Q: What does r2SCAN give for Ge3TiO8 (P2/m, No. 10)?
A: The hole effective mass mh* harmonically averaged over directions is 1.464 m_0.

Q: What does PBEsol give for ZnPbZr2S6 (Pmm2, No. 25)?
A: The hole effective mass mh* harmonically averaged over directions is 0.740 m_0.

Task: estimate the PBEsol result for LaAlO3 (Imma, No. 74) (+1% uniaxial strain parallel to [001]) (remark: doubtful).
Answer: hole effective mass mh* harmonically averaged over directions 1.553 m_0

Q: What does PBE give for BaSnHf2O6 (I-42m, No. 121) (remark: doubtful)?
A: The hole effective mass mh* harmonically averaged over directions is 1.143 m_0.

Q: What does PBEsol give for Al5P3As2 (R3m) (+4.5% biaxial strain in the (0001) plane, other dimensions held)?
A: The hole effective mass mh* harmonically averaged over directions is 0.271 m_0, the strain energy per atom is 48.31 meV per atom and the direction-averaged in-plane stress σip (positive for tension) is 7.341 GPa.

Task: estimate the r2SCAN result for ordered Hf0.2Zr0.8O2 (I4/m, No. 87) (remark: doubtful).
Answer: hole effective mass mh* harmonically averaged over directions 0.713 m_0

Task: estimate the LDA result for ordered SnS1.75Se0.25 (Cm, No. 8) (+1% uniaxial strain parallel to [001]).
Answer: hole effective mass mh* harmonically averaged over directions 0.518 m_0, strain energy per atom 0.808 meV per atom and axial stress under uniaxial loading (tensile positive) 1.170 GPa

Q: What does PBE give for Na2LiS3 (Amm2, No. 38) ((001)-plane biaxial strain: -2%)?
A: The hole effective mass mh* harmonically averaged over directions is 0.888 m_0.

Q: What does r2SCAN give for Ga2InBN4 (Pm, No. 6) (remark: doubtful)?
A: The hole effective mass mh* harmonically averaged over directions is 0.497 m_0.

Task: estimate the PBEsol+D3 result for ordered GaSe0.5S0.5 (P63mc, No. 186) (+1% uniaxial strain parallel to [1-100]).
Answer: hole effective mass mh* harmonically averaged over directions 0.276 m_0, strain energy per atom 0.579 meV per atom and axial stress under uniaxial loading (tensile positive) 0.947 GPa

Task: estimate the PBE result for a 2D sheet of HfSSe (uniaxial ε = +1.6% along the shortest lattice translation).
Answer: hole effective mass mh* harmonically averaged over directions 0.198 m_0, strain energy per atom 2.276 meV per atom and uniaxial stress (tension positive) 1.137 N/m

Q: What does PBE give for Na5AgF6 (P2/m) (remark: doubtful)?
A: The hole effective mass mh* harmonically averaged over directions is 9.235 m_0.

Q: What does PBE give for NaAlTe2 (I4/mcm, No. 140) ((001)-plane biaxial strain: -1.5%) (remark: doubtful)?
A: The hole effective mass mh* harmonically averaged over directions is 0.468 m_0.

Q: What does PBEsol give for Hf3ZrO8 (Pmm2) (+2.25% biaxial strain in the (100) plane, other dimensions held) (remark: doubtful)?
A: The hole effective mass mh* harmonically averaged over directions is 1.232 m_0 and the strain energy per atom is 12.83 meV per atom.

Q: What does revPBE give for Sn2HfTiO6 (Amm2, No. 38) (-1.2% uniaxial strain parallel to [001])?
A: The hole effective mass mh* harmonically averaged over directions is 0.490 m_0.

Q: What does GLLB-SC give for CdTeMoO6 (P-421m, No. 113) (remark: doubtful)?
A: The hole effective mass mh* harmonically averaged over directions is 5.131 m_0.

Task: estimate the PBEsol result for ordered In0.5Al0.5N (P3m1, No. 156).
Answer: hole effective mass mh* harmonically averaged over directions 0.395 m_0

Q: What does LDA give for In2GaAlO6 (Cm, No. 8) (+2.25% axial strain along [010] at fixed cross-section) (remark: doubtful)?
A: The hole effective mass mh* harmonically averaged over directions is 2.333 m_0.

Q: What does r2SCAN give for MgZnSn4O10 (Amm2) (-2% biaxial strain in the (001) plane) (remark: doubtful)?
A: The hole effective mass mh* harmonically averaged over directions is 1.475 m_0.

Task: estimate the GFN1-xTB (tight binding) result for GeSi2N4 (Pm, No. 6) (-0.8% uniaxial strain parallel to [001]).
Answer: hole effective mass mh* harmonically averaged over directions 1.959 m_0, strain energy per atom 0.459 meV per atom and axial stress under uniaxial loading (tensile positive) -1.542 GPa

Task: estimate the PBEsol result for TiSn2SiO8 (P3m1) (remark: doubtful).
Answer: hole effective mass mh* harmonically averaged over directions 3.106 m_0

Task: estimate the PBE result for bulk Janus 3R-MoSSe ((0001)-plane biaxial strain: +2%).
Answer: hole effective mass mh* harmonically averaged over directions 0.669 m_0

Task: estimate the PBEsol result for CaMg2Sb2 (P-3m1, No. 164) (fixed CaMg2Bi2 cell).
Answer: hole effective mass mh* harmonically averaged over directions 0.198 m_0, G_Hill 24.28 GPa, aggregate Young's modulus Y (VRH) 58.72 GPa, elastic constant C11 69.91 GPa and elastic constant C12 21.39 GPa

Q: What does r2SCAN give for NiWO4 (P2/c) (-2.4% uniaxial strain along [001]) (remark: doubtful)?
A: The hole effective mass mh* harmonically averaged over directions is 1.063 m_0.